| formula | symmetry | method | density of states at the Fermi energy [per eV per atom] |
|---|---|---|---|
| CFe<sub>4</sub>Zn | #15 | r²SCAN | 0.59 |
| AuMn<sub>2</sub>Pd<sub>9</sub> | #123 | r²SCAN | 0.83 |
| CrMo<sub>5</sub>W<sub>2</sub> | #10 | r²SCAN | 0.43 |
| Mg<sub>8</sub>Pd<sub>4</sub>Sr | #139 | r²SCAN | 0.40 |
| GeY<sub>2</sub>Zn<sub>5</sub> | #63 | r²SCAN | 0.34 |
| Ge<sub>2</sub>IrMg<sub>2</sub> | #127 | r²SCAN | 0.15 |
| B<sub>6</sub>Rh<sub>12</sub>Y | #166 | r²SCAN | 0.73 |
| Ag<sub>4</sub>YZr | #123 | r²SCAN | 0.30 |
| Ti<sub>2</sub>Zn<sub>3</sub> | #139 | r²SCAN | 0.37 |
| Ca<sub>5</sub>Zn<sub>6</sub> | #65 | r²SCAN | 0.78 |
| Bi25O35(AsO4) | P1 | r²SCAN | 0.17 |
| P<sub>7</sub>Pd<sub>12</sub>Sr<sub>2</sub> | #147 | r²SCAN | 0.54 |
| Lu$_{4}$AsS$_{3}$ | I4/mmm, tetragonal | r²SCAN | 0.36 |
| Zr2AuSb3 | P-4m2 | r²SCAN | 0.49 |
| Mn<sub>3</sub>SiTi<sub>2</sub> | #194 | r²SCAN | 0.60 |
| BiMoO<sub>4</sub> | #63 | r2SCAN+U | 0.088 |
| Ca<sub>2</sub>Ge<sub>3</sub>Ni<sub>4</sub>Sn | #115 | r²SCAN | 0.51 |
| GeP<sub>3</sub>S<sub>4</sub>Y<sub>8</sub> | #166 | r²SCAN | 0.29 |
| AlCrTa | #74 | r²SCAN | 0.59 |
| As<sub>4</sub>La<sub>8</sub>PS<sub>3</sub> | #166 | r2SCAN+rVV10 | 0.34 |
| CaCuSi3 | I4mm | r²SCAN | 0.18 |
| CaPd<sub>2</sub>Y | #225 | r²SCAN | 0.49 |
| Sc6PdC4 | Cmcm | r²SCAN | 0.15 |
| LaNiRuB2 | I-4m2 | r²SCAN | 0.39 |